Simulation summary

Within DLPNO-CCSD(T)/CBS//B3LYP-D4 plus ωB97M-V/SMD solvation, the HF-assisted hydrolysis of the Si–F bond in Si(OH)2F-F in aqueous solution (3 further explicit waters, etchant at 1 mol/L, associative path) (remark: this method missed its lab check) is found to have a G(product complex) − G(separated reactants) at 25 °C of 39.5 kJ/mol.
the reaction of Si(OH)2F-OH with HF and H3PO4 in water that cleaves its Si-O bond (3 further explicit waters, etchant at 1 mol/L, its parts already together, associative path) was studied in ωB97M-V/SMD//B3LYP-D4 (remark: this method missed its lab check), where its G(product complex) − G(separated reactants) at 25 °C equals -1.0 kJ/mol.